Computed values

Rh3MgY2Ge4 (P-4m2)
functional: DFT (r2SCAN)
E_form: -0.79 eV per atom

Ta2CoIr5 (Amm2)
functional: DFT (r2SCAN)
E_form: -0.64 eV per atom

Ga4PdRuSc2 (Amm2)
functional: DFT (r2SCAN)
E_form: -0.68 eV per atom

InMgSrBa (F-43m)
functional: DFT (r2SCAN)
E_form: -0.31 eV per atom

CdSb2S3Br2 (C2/m)
functional: r²SCAN+rVV10
E_form: -0.59 eV per atom

ScCuCaS3 (Pnma)
functional: DFT (r2SCAN)
E_form: -1.81 eV per atom

SnAu4Ag (C2/m)
functional: DFT (r2SCAN)
E_form: -0.02 eV per atom

Ca2Ge2Si (C2/m)
functional: DFT (r2SCAN)
E_form: -0.54 eV per atom

Cu2ScYSi2 (P-3m1)
functional: DFT (r2SCAN)
E_form: -0.70 eV per atom

C12H14BiBr5N2 (P2_1)
functional: r²SCAN+rVV10
E_form: -0.20 eV per atom

La7Sr (Fm-3m)
functional: DFT (r2SCAN)
E_form: 0.08 eV per atom

C28H20N2O4 (P-1)
functional: r²SCAN+rVV10
E_form: -0.09 eV per atom

ScBa3P3 (P2_1/c)
functional: r²SCAN+rVV10
E_form: -1.39 eV per atom

MoRh4Pt2 (P1)
functional: DFT (r2SCAN)
E_form: -0.19 eV per atom

Pd8V2Ti (C2/m)
functional: DFT (r2SCAN)
E_form: -0.38 eV per atom

Al3Ga2CuY3 (P-62m)
functional: DFT (r2SCAN)
E_form: -0.67 eV per atom

Y2Co2GeC (Immm)
functional: DFT (r2SCAN)
E_form: -0.48 eV per atom

In3AgCu2Y2Ca (Amm2)
functional: DFT (r2SCAN)
E_form: -0.43 eV per atom

RuTl2KBr8 (P2/m)
functional: r²SCAN+rVV10
E_form: -0.79 eV per atom

Zn6Rh3Ni (P2_1/m)
functional: DFT (r2SCAN)
E_form: -0.37 eV per atom

RbGe2SiP3 (Pmc2_1)
functional: r²SCAN+rVV10
E_form: -0.26 eV per atom

IrK2RbO2 (Pnnm)
functional: DFT (r2SCAN)
E_form: -1.04 eV per atom

RuBiO4 (P2_1/c)
functional: DFT (r2SCAN)
E_form: -1.19 eV per atom

LaSe2S (Cmcm)
functional: r²SCAN+rVV10
E_form: -1.56 eV per atom